At the r2SCAN meta-GGA level, BiSb2Te in R-3m, no. 166 shows a calculated density of 7.62 g/cm³, an E_compound − E_competing phases of 185 meV/atom, an E_coh of 2.34 eV per atom and a total density of states (TDOS) at E_F of 0.66 per eV per atom. Measurements on AlSb (F-43m) find a hole mass of 0.4 m_e (mean value). At the r²SCAN+rVV10, averaged at 300 K level, wurtzite AlSb in P6_3mc, no. 186 shows an average hole effective mass of 0.57 m₀.